First-principles data

Q: What does GGA-PBEsol give for Cd3AuP6 (P-1) (remark: doubtful: the cell and its end members may not have kept one structure)?
A: The energy of mixing from Au2P3 and Cd2P3 in the C2/m structure is -24.78 meV/atom.